r²SCAN gives Mg-doped AlSb (F-43m, 6.25% of Al sites substituted, 1.1×10²¹ cm⁻³) (regular array of uncharged dopant atoms, r2SCAN+rVV10-optimized cell of the undoped host, spin-orbit effects omitted) (remark: not checked against measurements) an E_V − E_F of 0.239 eV and an energy difference between the conduction band edge and the Fermi level (E_c − E_F) of 1.694 eV. PBEsol on r2SCAN geometries gives the recoil ejection of CuO from the surface of initially bare Cu(111), then modified (added O: 4.6 per nm²) (kick along the outward normal to the group CuO as a whole with ligands that it shared with its neighbours, which has 9 Cu-Cu and 2 O-Cu bonds to the surface and whose Cu lies 1.10 Å below the highest atom, 0.66 nm² cell at 0 K) (remark: the same calculation in r2SCAN missed its lab check on differences between elements' cohesive energies) a single-point removal energy of neutral CuO with no geometry optimization of 6.72 eV. HSE06 predicts that Tm-doped m-ZrO2 (P21/c), 6.25 cat% Tm, with 1.56% compensating O vacancies (no applied stress, one SQS realization with cell contents Zr30Tm2O63) (remark: not checked against measurements; 4f levels left out) has a calculated E_g (counting any defect levels) of 5.07 eV. HSE06-D3(BJ)//r2SCAN+rVV10 gives the reaction H2(g) + C2H5* → H* + C2H6(g) (exchange with a surface group; the molecule's H atom bonds to the surface group's C atom, and the rest of the molecule stays on the surface) at a surface In atom on InN(0001) surface with spectator H adatoms away from the reaction site (3/4 ML H, with an H-terminated In neighbour, 1.30 nm² supercell) (remark: not checked against measurements) an activation barrier from the adsorbed state of 1.01 eV, an apparent barrier referenced to separated reactants of 0.81 eV and a reverse reaction barrier relative to the adsorbed product state of 1.46 eV. PBEsol on HSE06 geometries gives an O vacancy (charge 0; 0.9 Å into the amorphous HfO2 from the SiO2/HfO2 interface nearest the channel's upper face; nearest its centre are Hf at 1.9 Å, Hf at 2.1 Å and Hf at 2.1 Å) in a stack of film of HfO2 on SiO2-covered Si(110) (remark: atoms' shifts narrowly missed their lab check; one small model of the interface) a defect-induced O 1s core-level binding energy shift (initial-state approximation, mean of 2 atoms at 2.9 Å from the defect centre) of 0.02 eV, a change in O 1s binding energy on introducing the defect (initial-state model, single atom, lower in value of 2 kinds of site 3.0 Å from the defect centre) of -0.01 eV, an initial-state O 1s core-electron binding energy shift (ΔCEBE) induced by the defect on one atom lying 3.0 Å from its centre, the higher in value of 2 classes at that radius of 0.08 eV, a Hf 4f ΔBE due to the defect (initial state, single atom, r = 3.1 Å from the defect centre) of -0.11 eV, a defect-induced O 1s core-level binding energy shift (initial-state approximation, mean of 2 atoms at 3.3 Å from the defect centre) of 0.03 eV and a Si 2p ΔBE due to the defect (initial state, single atom, r = 3.6 Å from the defect centre) of 0.02 eV. ωB97X-D3(BJ) predicts that the gas-phase protolysis ScCl3 + CH3C(O)OH → Sc(CH3C(O)O)Cl2 + HCl has a molar reaction entropy Δ_rS at T = 298 K and p = 1 bar of -27.8 J/(mol K) and a ΔZPE of reaction of -11.7 kJ/mol. LAK on r2SCAN geometries predicts that a Ga atom (bonded to 5 O; 3.99 Å from the defect) at an O vacancy holding one H (charge +1; as H on metal; the missing O was bonded to 1 In and 3 Zn; nearest metals Zn at 1.9 Å, Zn at 2.3 Å, Zn at 2.5 Å, In at 2.8 Å and Zn at 3.8 Å) in amorphous mixed oxide of indium, gallium and zinc in the atomic proportions 2:1:2 (remark: such values missed their lab check; a learned potential made the glass; the sign means little, as η is near 1) has a nuclear quadrupole coupling constant C_Q of ⁷¹Ga of 16.1 MHz. rev-vdW-DF2//r2SCAN+rVV10 gives the etch step (*Si)2(*SiH)Si(NH2) + HF(g) + H2O(g) → (*Si)(*SiH)SiF(NH2) + *SiH + H2O(g) (HF breaking the Si-Si back bond, with H2O as the proton's relay) on Si(100)-(2×1), with one NH2 and one H on each dimer, and every NH2 on the same side of the row (1.18 nm² cell) (remark: not checked against measurements) a coadsorption energy E_coads of both reactant molecules (negative = bound) of -1.37 eV.